| Formula | Space group | System | Method | Remark | Result |
|---|---|---|---|---|---|
| α-quartz SiO₂ | - | substitutional F impurity at the O site adjacent to an O vacancy (FO–VO), charge 0, spin 1/2, about C1 symmetry, nucleus: O with 2 Si at 1.62 to 1.65 Å, 1.65 Å from the atom with the most spin, the higher in isotropic coupling's size of 2 such | hybrid DFT (HSE06) | - | ¹⁷O Fermi contact term -12.2 MHz; anisotropic part b of the ¹⁷O hyperfine interaction (A∥ = a_iso + 2b) -9.31 MHz; ¹⁷O quadrupolar coupling constant CQ -5.33 MHz; η_EFG 0.38; local spin population from Voronoi analysis 0.054 electrons; spin-up minus spin-down s occupation in the atom's PAW sphere 0.002 electrons |
| gaseous Ga(acac) | - | name: (acetylacetonato)gallium | ωB97M-V without VV10//ωB97X-D3(BJ) | not checked against measurements | electronic contribution to the mean static polarizability 15.8 Å^3 |
| Ti(CH₃)Cl(ads) → TiCl(ads) + CH₃(ads) on Al₃Ti(110) with Al termination | - | - | harmonic transition-state theory on rev-vdW-DF2 | this method missed its lab check on barriers | log10(k1/s⁻¹), forward step, T = 200 °C 4.0; log10(k1/s⁻¹), forward step, T = 300 °C 5.8; log10(k1/s⁻¹), forward step, T = 400 °C 6.9; log₁₀(k_−1/s⁻¹), reverse step, per site with θ = 1 for each reacting adsorbate, T = 300 °C 9.2 |
| amorphous InGaZnO₄ (a-InGaZnO₄) | - | Ga atom (neighbours O at 1.79, 1.85, 1.86 and 1.89 Å; nearest metal Zn at 2.83 Å; 3.77 Å from the defect) at interstitial H (charge +1; as a hydroxyl; nearest metals Ga at 2.4 Å, Zn at 2.4 Å, Zn at 2.5 Å, Zn at 2.8 Å and Ga at 2.9 Å) | HSE06 ΔSCF on r²SCAN geometries | not checked against measurements; a learned potential made the glass; without the cell's charged background, about 0.2 eV higher per unit of positive charge | ΔEB(Ga 2p) with respect to the pristine-film Ga average 0.42 eV |
| C-substituted InP (F-43m, 3.12% C occupancy on the In site, 6.1×10²⁰ cm⁻³) | - | periodic array of neutral dopants, at the undoped r2SCAN+rVV10 lattice, site symmetry 3m, no spin-orbit coupling | LAK on r²SCAN geometries | not checked against measurements; another form is close in energy, and other methods may prefer it | computed mean energy of the majority-spin C p level in the gap (above the valence band edge) 0.35 eV; computed bottom of the majority-spin C p level in the gap (above the valence band edge) 0.30 eV; computed top of the majority-spin C p level in the gap (above the valence band edge) 0.37 eV; occupation of the in-gap majority-spin C p state 100 %; share on C of the majority-spin C p level in the gap 28 % |
| CH₃NC(CH₂)N(ads) → CH₂CN(ads) + CH₃N(ads) on RuAl(100) with Al termination | - | - | r²SCAN+rVV10//rev-vdW-DF2 | not checked against measurements | ΔEr (each adsorbed species calculated separately) 1.00 eV |
| a-HfO₂/a-Al₂O₃ stack | - | O atom (bonded to 1 Al at 1.83 Å and 3 Hf at 2.12 to 2.30 Å; 2.6 Å from the defect's centre; 0.6 Å into the amorphous HfO2 from the interface) at an O vacancy (charge -2; 0.5 Å into the amorphous Al2O3 from the interface) in a stack | HSE06 ΔSCF | atoms' shifts narrowly missed their lab check; one small model of the interface | EB(O 1s, with defect) − EB(O 1s, same atom without defect) -0.21 eV |
| pair of neutral Cu and Xe atoms in vacuum | - | lowest electronic state found, interaction energy divided by the bare nuclear Coulomb repulsion | scalar-relativistic r²SCAN | not checked against measurements | screening function φ(2.2 Å) 5.03e-05; screening function φ(2.4 Å) 8.95e-06; screening function φ(2.6 Å) -6.19e-06 |
| W(110) (clean surface) | - | reaction [C2H3O2]* + AlMe3 → Me* + [C2H3O2]AlMe2* (AlMe3 = trimethylaluminium) at a full inhibitor layer of acetic acid (bound by AcOH → C2H3O2* + ½ H2; 7.4 per nm²), less one molecule per cell,, A = 1.48 nm² per cell | r²SCAN+rVV10 | not checked against measurements; from a constrained structure, not a true saddle | energy of the transition state with respect to the separated reactants 2.16 eV; activation barrier relative to the adsorbed state 2.60 eV |
| clean (100) surface of TiN | - | C atom (bonded to H, C and N; 4.3 Å above the adsorbate-free surface's top heavy atom) of intact adsorbed imidazole, adsorbed at an areal density of 0.86/nm² | r²SCAN ΔSCF on r²SCAN+rVV10 geometries | its lab check passed, but had no case like this; the hole is probably overscreened in this small cell; a charge-transfer final state, so the main line may lie higher | EB(C 1s) (EF = 0, calibrated to one experimental line) 286.54 eV |
| additional C atom in a-Ta₂N | - | in one cell, at the highest saddle of the easiest endless path, with nearby atoms Ta 2.00, Ta 2.03, Ta 2.18, Ta 2.42 Å away, without zero-point energy | RPBE on rescaled r²SCAN geometries | not checked against measurements; an unconverged hop may be higher; for H in metallic glasses such barriers are mostly above the measured ones; a learned potential made the glass | activation energy of permeation (per atom, from diamond) 1.78 eV; Ea for diffusion 2.76 eV |
| rearranged form of amorphous Si3N4 with F and NH, after replacing 0.9 N per nm² by 3 F each | - | removal of one surface atom as SiF4(g), surface area of 1.16 nm² per cell | HSE06//r²SCAN+rVV10 | not checked against measurements; an upper bound; one patch of a glass that a learned potential made | energy cost of removal at the easiest site found, with any ligands abstracted from the surface 5.27 eV |
| InAs | F-43m | substitutional Sn on the As site at the (111) intrinsic stacking fault, defect charge of -1 | r²SCAN (VASP) | not checked against measurements; uncertain by about 0.005 eV from the potential step across the fault | dopant segregation energy at the site closest to the fault plane, taken from the side of the polar fault with the lower dopant energy, negative values meaning segregation is favored 0.018 eV; dopant segregation energy at the most favorable site near the fault, taken from the side of the polar fault with the lower dopant energy, negative values meaning segregation is favored 0.007 eV |
| amorphous In-Ga-Zn oxide (In:Ga:Zn = 2:2:1) | - | Zn atom (bonded to 4 O; 3.41 Å from the defect) at interstitial H (charge +1; as a hydroxyl; nearest metals Ga at 2.4 Å, In at 2.5 Å, Ga at 2.7 Å, Ga at 2.8 Å and In at 3.2 Å) | DFT (r2SCAN) | not checked against measurements; a learned potential made the glass; without the cell's charged background, about 0.2 eV higher per unit of positive charge; with the core hole its sign may differ | initial-state Zn 1s core-level shift (CLS) from the mean Zn binding energy in the defect-free film 0.01 eV; Zn 1s binding energy shift in the initial-state approximation, relative to the same atom without the defect -0.02 eV |
| Cu | Fm-3m | I trapped at a vacancy, I next to 12 Cu, including the vacancy's formation, I taken from I2 gas | r²SCAN+rVV10 on rescaled r²SCAN geometries | not checked against measurements | solution energy without ZPE correction 2.82 eV; solution energy including r2SCAN zero-point energy 2.84 eV |
| diamond cubic Si | Fd-3m | In substitutional adjacent to interstitial O (In_Si–Oᵢ), charge 0, spin 1/2, about Cs symmetry, nucleus: O with 2 Si at 1.62 to 1.64 Å, part of the defect, 1.62 Å from the atom with the most spin | hybrid DFT (HSE06) | - | integrated p spin density inside the atomic PAW sphere 0.038 electrons |
| wurtzite GaN with Ca on 8.33% of the cation sites and Zr on 8.33% of the cation sites | - | stress-free, one quasi-random Ga40Ca4Zr4N48 cell | r²SCAN+rVV10 | this method missed its lab check | high-frequency dielectric constant perpendicular to the c axis 5.73; ion-clamped dielectric constant parallel to c 5.90 |
| CCHCHCCHC adsorbate on Ir(111) | - | - | RPBE//rev-vdW-DF2 | the same calculation in rev-vdW-DF2 missed its lab check | E_form using CH₄ gas and H₂ gas as references 7.81 eV |
| 5-layer stack of BN in Ab Bc Cb Bc Ca stacking | - | registry given bottom first, anions in caps | optB86b-vdW | not checked against measurements | cell parameter a (kept at the isolated-layer value) 2.510 angstrom; per-interface interlayer cohesive energy 25.45 meV/Å²; Δφ (electrostatic potential in vacuum, above minus below) 286.5 mV; perpendicular 2D polarization P⊥ (positive from bottom to top) 2.537 pC/m |
| the gas-phase reaction BHF2 → BF + HF | - | - | ωB97M(2)//PBE0-D3(BJ) | not checked against measurements | enthalpy of reaction at 298 K 358.6 kJ/mol |
| reactant complex of the gas-phase abstraction Ru(C2H5)Cp(CO)2 + CH3 → Ru(C2H4)Cp(CO)2 + CH4 | - | doublet state | ωB97X-D3(BJ) | - | scissile C–H bond distance 1.10 angstrom; Mayer bond order of the C–H bond broken in the reaction 0.97; r(C–H) for the bond made in the reaction 4.11 angstrom; Mayer bond index of the C-H bond that the reaction creates 0.00 |
| amorphous HfO2 with 6.7 OH per nm² | - | HfI4 adsorbed on a full inhibitor layer of butylphosphonic acid (bound by BuPO3H2 + OH* → PC4H10O3* + H2O; 3.3 per nm²), 1.19 nm² cell, gas at 10 Pa | transition-state theory on r²SCAN+rVV10 | not checked against measurements; one patch of a glass that a learned potential made; with estimated vibrations | log10 of the fractional coverage of physisorbed or chemisorbed intact molecules in equilibrium with the gas at 250 °C, not counting reactions -9.1 |
| CaF₂ | Fm-3m | calcium–fluorine divacancy (VCa–VF), charge -1, atom: Ca with 7 F at 2.22 to 2.35 Å, 2.5 Å from the defect | r²SCAN ΔSCF | such values missed their lab check, which had only other elements | Ca 2p core-level shift relative to the perfect crystal -0.46 eV; Ca 2p initial-state CLS vs. defect-free bulk -0.45 eV; ΔEB(Ca 2p) due to final-state effects (vs. the pristine host) -0.01 eV |
| O vacancy at the 180° domain boundary on the (100) plane in polar Pca2₁ Hf₀.₅Zr₀.₅O₂ | - | with the tetragonal pattern reversed and the polar layers in register, cations ordered in planes that alternate along c, charge +2, defect at (0.25, 0.75, 0.25) of the non-polar parent's cell, 3-fold O site, one defect per 51 Å² of wall, wall moving with oxygen crossing the cation plane | LDA on r²SCAN+rVV10 geometries | not checked against measurements; the wall slides freely from some places; the top may be too high, as the path runs back on itself; a well on the path isn't counted; uncorrected for its images' field, which can attract the wall | overall energy barrier for the domain wall to pass the defect, easier direction 1.146 eV; highest overall energy barrier for domain-wall motion past the defect in the harder direction 1.217 eV |
| *CH₂CCCCH + *O → *CHCCCCH + *OH on Mo(110) | - | - | r²SCAN+rVV10//rev-vdW-DF2 | the same calculation in rev-vdW-DF2 missed its lab check | activation energy relative to the separately adsorbed reactants 1.43 eV |
| reaction Rh(EtCp)(CO)2(g) + 5/4 O2(g) → Rh(s) + cyclo[C(CHCH3)CHCHCHCH](g) + 2 CO2(g) + 1/2 H2O(g) | - | - | r²SCAN+rVV10//rev-vdW-DF2 | this method missed its lab check, putting depositions too far uphill | E_elec(products) − E_elec(reactants) -4.91 eV; reaction free energy at 200 °C with each gas at 1 bar -5.66 eV; reaction free energy at 300 °C with each gas at 1 bar -5.81 eV; reaction free energy at 400 °C with each gas at 1 bar -5.96 eV |
| gas-phase ion-pair dissociation e⁻ + AlF(NH₂)₂ → Al(NH₂)₂⁺ + F⁻ + e⁻ | - | - | CCSD(T)//ωB97X-D3(BJ) | not checked against measurements | thermochemical reaction threshold ΔE(0 K) 10.22 eV |
| the aqueous equilibrium [Cu(C2H3N3)(H2O)5]²⁺ ⇌ [Cu(C2H2N3)(H2O)5]⁺ + H⁺ | - | ligand, in any protonation state: 1,2,4-triazole | LC-ωPBE-D3(BJ)/SMD//B3LYP-D4 with no outer waters and a literature proton hydration energy | the same calculation in ωB97M-V/SMD missed its lab check; the method's mean absolute error on like measurements is 4.1 log units | −log Ka at 25 °C 7.2 |
| reaction Cu(dmap)2* → Cu(CH3N(CH3)CH2CH(CH2)O)(dmap)* + H* on Al-terminated θ-CuAl2(001) precovered with 3.8 CH3 per nm² | - | 1.83 nm² cell, dmap: 1-dimethylamino-2-propoxide | RPBE//rev-vdW-DF2 | the surface itself rearranges; the layer rearranges into a higher form than its reference, and a lower one may exist; the search may have missed a lower arrangement of the layer; it binds differently on the clean surface | ΔΔE_TS (covered − clean, each vs. gas phase) 0.98 eV |
| C-covered NiAl(110) (CsCl structure type), 7.5 C atoms nm⁻², random deposition followed by annealing | - | averaged over 2 configurations, surface cell area 93 Å² | LAK + Boltzmann transport | the same calculation in r2SCAN missed its lab check on pure metals | diffuse scattering fraction 1 - p (0 for specular scattering) 1.054; direction-averaged (ρ − ρ_bulk)·d per surface of a thick film 14.67 μΩ cm nm; (ρ − ρ_bulk)·d per surface of a thick film, current parallel to [001] 9.92 μΩ cm nm; (ρ − ρ_bulk)·d per surface of a thick film, current parallel to [1-10] 19.43 μΩ cm nm |
| Co(0001) (clean surface) | - | reaction [C2H3O2]* + MoCl5 → Cl* + [C2H3O2]MoCl4* at a full inhibitor layer of acetic acid (bound by AcOH → C2H3O2* + ½ H2; 6.8 per nm²), A = 1.47 nm² per cell | r²SCAN+rVV10 | not checked against measurements; an unconfirmed saddle; the adsorbed precursor is ionized, so this holds only at about one per cell | activation barrier relative to the adsorbed state 1.82 eV |
| Pd₂Si(0001) | P-62m | outer planes as cut: Pd3Si2/Pd3Si/Pd3Si2/Pd3Si at depths of 0.0/1.7/3.5/5.2 Å | rev-vdW-DF2 | not checked against measurements | surface energy per unit area (at mid-range chemical potentials) 1.59 J m-2; surface energy per unit area (Si-poor limit) 1.66 J m-2; surface energy per unit area (Si-rich limit) 1.52 J m-2 |